{"compound": "stannite SnZnAg2S4", "system": "+5.4% shear deformation between [110] and [001]", "method": "SevenNet-l3i5+D3(BJ) (machine-learned potential)", "strain energy [meV/atom]": 4.055, "shear stress τ [GPa]": 1.058}